ordered AuZn0.25Cd0.75 (space group R-3m) | DFT-PBE (remark: doubtful: it includes the strain energy of another functional's geometry) | E_mix (ref. AuCd and AuZn, both R-3m): 17.49 meV per atom